When PbFCl-type BaHCl is calculated with r2SCAN meta-GGA, the shear modulus is 19.2 GPa, the Young's modulus is 48.9 GPa, the Poisson ratio is 0.27, the density is 4.12 g/cm³, the hydrostatic bulk modulus is 35.6 GPa and the universal anisotropy index is 0.25. Experiment gives it a density of 4.08 g/cm³ (PbClF type, 298 K).
We ran r2SCAN meta-GGA on η-Mo₄Co₂C and found that its shear modulus is 135 GPa, its Young's modulus is 350 GPa, its Poisson ratio is 0.30, its density is 9.60 g/cm³, its hydrostatic bulk modulus is 285 GPa and its universal anisotropy index is 0.02.
We ran r2SCAN+rVV10 on Fr₂AgScBr₆ in Fm-3m, no. 225 and found that its shear modulus is 12.5 GPa, its Young's modulus is 32.8 GPa, its Poisson ratio is 0.31, its density is 5.44 g/cm³, its hydrostatic bulk modulus is 29.6 GPa and its universal anisotropy index is 0.01.
We ran r2SCAN+rVV10 on SrCa₈Bi₆ in R-3, no. 148 and found that its shear modulus is 15.5 GPa, its Young's modulus is 39.8 GPa, its Poisson ratio is 0.29, its density is 5.12 g/cm³, its hydrostatic bulk modulus is 29.1 GPa and its universal anisotropy index is 1.6.
When Ba₅Mo₂N₇ in P-1, no. 2 is calculated with r2SCAN meta-GGA, the shear modulus is 27.2 GPa, the Young's modulus is 71.2 GPa, the Poisson ratio is 0.31, the density is 5.68 g/cm³, the hydrostatic bulk modulus is 60.2 GPa and the universal anisotropy index is 0.33.
When ordered Sc₂In₀.₅Al₀.₅N in P-6m2, no. 187 is calculated with r2SCAN meta-GGA, the shear modulus is 79.3 GPa, the Young's modulus is 192 GPa, the Poisson ratio is 0.21, the density is 4.36 g/cm³, the hydrostatic bulk modulus is 111 GPa and the universal anisotropy index is 0.02.
We ran r2SCAN meta-GGA on Ca₂PtZn₂ in C2/c, no. 15 and found that its shear modulus is 19.0 GPa, its Young's modulus is 50.7 GPa, its Poisson ratio is 0.33, its density is 6.24 g/cm³, its hydrostatic bulk modulus is 48.3 GPa and its universal anisotropy index is 4.5.
We ran r2SCAN+rVV10 on C₁₄H₁₈CoN₁₂O₈ in P-1, no. 2 and found that its shear modulus is 5.9 GPa, its Young's modulus is 15.6 GPa, its Poisson ratio is 0.34, its density is 1.73 g/cm³, its hydrostatic bulk modulus is 11.3 GPa and its universal anisotropy index is 13.
We ran r2SCAN+rVV10 on Ag₂HgGeSe₂S₂ in Fmm2, no. 42 and found that its shear modulus is 13.0 GPa, its Young's modulus is 36.3 GPa, its Poisson ratio is 0.40, its density is 6.05 g/cm³, its hydrostatic bulk modulus is 58.0 GPa and its universal anisotropy index is 1.0.
When Zr2O(AsO4)2 in Cmce is calculated with r2SCAN meta-GGA, the shear modulus is 55.0 GPa, the Young's modulus is 146 GPa, the Poisson ratio is 0.33, the density is 4.22 g/cm³, the hydrostatic bulk modulus is 137 GPa and the universal anisotropy index is 0.73.
When Fe₄Pd₅Pt₄ in I4/m, no. 87 is calculated with r2SCAN meta-GGA, the shear modulus is 72.7 GPa, the Young's modulus is 195 GPa, the Poisson ratio is 0.34, the density is 13.6 g/cm³, the hydrostatic bulk modulus is 204 GPa and the universal anisotropy index is 0.65.
We ran r2SCAN meta-GGA on Ag₂Sc₂TiS₆ in P-31m, no. 162 and found that its shear modulus is 20.7 GPa, its Young's modulus is 56.4 GPa, its Poisson ratio is 0.36, its density is 4.20 g/cm³, its hydrostatic bulk modulus is 67.1 GPa and its universal anisotropy index is 6.6.